Formula & System & Theory & Remark & Net Bader charge on the adsorbate [e] & Work function change on adsorption [eV] & Highest harmonic wavenumber of the adsorbate [cm-1] \\
\hline
Rh(acac)3 adsorbed on Rh(211) precovered with 5.6 NH per nm² & 1.78 nm² cell, acac: acetylacetonate & rev-vdW-DF2 & - & -0.10 & -0.17 & 3108 \\
atomic nitrogen adsorbed on iridium (111) with chlorine preadsorbed at 7.8 atoms/nm² & 1.03 nm² cell & rev-vdW-DF2 & the layer rearranges into a higher form than its reference, and a lower one may exist; the search may have missed a lower arrangement of the layer & -0.68 & 0.03 & 572 \\